Simulation summary

At the r²SCAN+rVV10 level, trimethyl(pyrrolidino)silane adsorbed on bare Cu(111) (coverage 0.67 per nm², intact) shows a shortest N(adsorbate)-Cu(surface) bond length of 2.36 Å, a largest Si-N bond length change upon adsorption of 0.069 Å, a largest C-N bond length change upon adsorption of 0.042 Å and a largest C-H bond length change upon adsorption of 0.010 Å. According to r²SCAN+rVV10, NMe3 adsorbed on bare Cu2O(111) (coverage 0.81 per nm², intact) has a shortest N(adsorbate)-Cu(surface) bond length of 1.95 Å and a largest C-N bond length change upon adsorption of 0.032 Å.